| compound | symmetry | system | functional | remark | E_f [eV] |
|---|---|---|---|---|---|
| Pd3Se2 | R32 | neutral Se interstitial, 45-atom cell, Pd-rich | hybrid DFT (HSE06) | doubtful: it includes the strain energy of another functional's geometry | 2.97 |
| TiW2MoAl12 | Pmm2 | neutral missing Al atom (site 1 of 8), 32-atom cell, from the pure elements | hybrid DFT (HSE06) | doubtful: it includes the strain energy of another functional's geometry | 0.09 |